First-principles data

At the rev-vdW-DF2 level, SiHOCH(CH2N(CH3)2)(CH3) adsorbed on the Ni termination of δ-Ni2Si(100) (unit cell with b < a < c) shows a net Bader charge of the adsorbate of 0.38 e, an adsorption-induced work function change at a coverage of one adsorbate per 1.05 nm² of -0.83 eV and a highest harmonic wavenumber of the adsorbate of 3047 cm⁻¹.

At the r2SCAN+rVV10 level, atomic Cl adsorbed on GaAs(100)-(2×2), ending in As dimers with one H each (coverage 0.78 per nm²) (remark: a bond of the surface opens) shows a net Bader charge of the adsorbate of -0.65 e, a ΔE_vac on adsorption of 0.23 eV and a modulus of the adsorbate's Hirshfeld-projected spin magnetic moment of 0.04 μ_B.